First-principles data

Ti2PtSi2 in Immm / r²SCAN / E_f: -0.9 eV/atom
PtCuAu in I4mm / r²SCAN / E_f: -0.1 eV/atom